With MACE-MPA-0 (machine-learned potential), we obtain for In₃Ga₂N₂As₃ (space group Cm) a lowest zone-centre optic mode frequency (negative when imaginary) of 50.21 cm-1.